Computed values

compound & theory & volume [Å³/atom] \\
\hline
spinel cobalt ferrite & r2SCAN+U & 10.8 \\